DFT results

Within HSE06 ΔSCF on r2SCAN geometries, a hydroxyl's O at an O vacancy holding two H (charge +2) in amorphous In₂O₃ (a-In₂O₃) (remark: a learned potential made the glass) is found to have a 1σ of the O 1s CLS (N = 7 sites) of 0.45 eV.
The Co_{La} defect in hexagonal La₂O₃ was studied in r2SCAN meta-GGA, where its minimum Co–O interatomic distance in charge state +4 equals 1.78 angstrom, its Co off-site displacement, q = +4 equals 0.77 angstrom, its minimum Co–O interatomic distance in charge state +3 equals 1.79 angstrom, its Co off-site displacement, q = +3 equals 0.76 angstrom, its minimum Co–O interatomic distance in charge state +1 equals 1.79 angstrom and its Co off-site displacement, q = +1 equals 0.82 angstrom.
Within PBEsol on r2SCAN geometries, vacancy-mediated migration of Sb in cubic Ru-Al compound RuAl in Pm-3m (on the Al sublattice, in a pair with one Al vacancy) (remark: not checked against measurements; a structure wasn't relaxed in its final electronic state; the vacancy wasn't relaxed in its final electronic state; in the lowest pair an atom of Ru has filled the Al vacancy and left its own site empty) is found to have a solute–vacancy binding energy (positive = attractive) of 0.27 eV.
The Pd_{C} defect in orthorhombic Si₂CN₄ in Aea2 was studied in HSE06 hybrid DFT, where its zero-phonon line energy E_ZPL for capture of an electron by the defect with charge 0 equals 2.94 eV, its reorganisation energy λ for electron capture by a centre of charge 0 equals 0.99 eV, its peak emission energy E_em for electron capture at charge 0 (if radiative) equals 1.95 eV and its spectral width of the emission at room temperature (e⁻ capture, initial q = 0) equals 0.68 eV.
one S atom on free-standing graphene with a single C vacancy whose 3 rim atoms are replaced by N was studied in HSE06-D3(BJ) on r2SCAN+rVV10 geometries (remark: r2SCAN+rVV10 missed the one such barrier measured; bonds of the sheet break open; partly strain, at r2SCAN+rVV10's lattice constant), where its E(TS) − E(sheet) − E(free atom) for passage through the sheet equals 1.11 eV and its saddle-point energy for passage through the sheet, relative to the pristine-sheet adatom equals 1.64 eV.
a 4-atom Zn cluster on Mo(110), with half a layer of O in threefold hollows (2×1) (unreacted with the surface) was studied in RPBE (remark: the same calculation in r2SCAN+rVV10 missed its lab check; a larger cell may hold a lower, longer shape; rests on an intact structure that is metastable against reacting with the surface; the flat form isn't level), where its ΔE(upright or heaped − flat-lying) equals 0.10 eV.
the reaction HCOOH* → COOH* + H* on Rh(111) precovered with 1.9 acac per nm² (1.57 nm² cell, acac: acetylacetonate) was studied in optB88-vdW//rev-vdW-DF2 (remark: not checked against measurements), where its energy of reaction with all species adsorbed separately equals -0.70 eV.
Within r2SCAN+rVV10, a top Pd atom (originally bonded to 4 Cl) carrying 2 NMe2 (the surface has 2 Cl fewer) on α-PdCl₂ (110) (surface area of 1.55 nm² per cell) is found to have a QTAIM charge of the Pd atom of 0.70 e, a sum of the Bader charges of the ligands of -0.23 e, a displacement of the Pd atom toward the vacuum of 0.97 angstrom, a shortest bond length between the Pd atom and the surface of 2.36 angstrom and a residual coordination number of the Pd atom to the surface of 2.
a ferroelectric Pca2_1 HfO₂(001) film sandwiched between Ti-terminated TiN(111) electrodes under short-circuit conditions (8 cation planes thick, rock-salt TiN strained to fit the film, abrupt single-domain model, polarization counted from cubic fluorite, with 1/2 O added and 1/2 H added for each outermost cation at its top interface, polarized toward the top interface) was studied in PBEsol on r2SCAN+rVV10 geometries (remark: not checked against measurements; includes any change in the interface's reconstruction), where its uncorrected OH incorporation energy at the interface, relative to the stoichiometric interface and to O₂ and H₂ at 0 K equals -6.22 eV per OH added.
Within LDA on r2SCAN+rVV10 geometries, the short-circuited W(110)/Pca2_1-Hf₀.₅Zr₀.₅O₂(001)/W(110) heterostructure (8 cation planes thick, ordered alloy, bcc W strained to fit the film, abrupt single-domain model, polarization counted from cubic fluorite, with Mo in place of all the outermost cations and 1 O added for each outermost cation at its top interface, polarized away from the top interface) (remark: not checked against measurements; sensitive to spin) is found to have an out-of-plane electric field E_film (negative if opposed to the polarization P) of -1.0 MV/cm.
Within r2SCAN ΔSCF on r2SCAN+rVV10 geometries, a surface N atom (bonded to 5 Ti, and to Ti of the adsorbate; level with the adsorbate-free surface's top heavy atom) beside the adsorbed product of the step Ti(OiPr)4 → Ti(OiPr)3* + OiPr* on bare TiN(100) (coverage 0.86 per nm²) (remark: its lab check passed, but had no case like this; not fully relaxed in its magnetic state; the product may have lower forms; the hole is probably overscreened in this small cell) is found to have a BE(N 1s) relative to the Fermi edge with single-line experimental calibration of 397.50 eV, a N 1s CLS relative to the substrate component of 0.28 eV and a final-state contribution to the N 1s core-level shift relative to the substrate peak of 0.04 eV.
Within r2SCAN-D4//ωB97X-D3(BJ), the reactant complex of the gas-phase reaction Mo(CO)5 + Si(OH)3(Si(OH)3) → Mo(Si(OH)3)2(CO)5 (singlet; second reactant: a molecular model of an oxygen vacancy, which is an Si-Si bond; surface modeled: silica) (remark: not checked against measurements) is found to have a H_rel (298 K, separated reactants as zero) of -100.5 kJ mol⁻¹.